Calculated properties

With DD-PBE0 on HSE06 geometries, we obtain for Mg on C's site next to interstitial C in C (Fd-3m) (charge -1, spin 1/2, about Cs symmetry, nucleus: C with 4 C at 1.38 to 1.55 Å, 1.38 Å from the atom with the most spin) an isotropic HFCC for ¹³C of -23.6 MHz, a b(¹³C) (where A∥ = a + 2b) of -1.75 MHz and a net spin within the atom's Voronoi cell of 0.003 electrons. Calculations on a substitutional manganese impurity at the silicon site (MnSi) in 3C-silicon carbide (#216) (3C polytype, charge 0, spin 3/2, about Cs symmetry, nucleus: C with 3 Si at 1.87 to 1.89 Å and 1 Mn at 1.97 Å, 1.97 Å from the atom with the most spin, mean of 2 alike) with r²SCAN on HSE06 geometries (remark: in a test radical the isotropic part was over 25% off the all-electron value) yield an isotropic HFCC for ¹³C of -16.8 MHz and a b(¹³C) (where A∥ = a + 2b) of -3.11 MHz.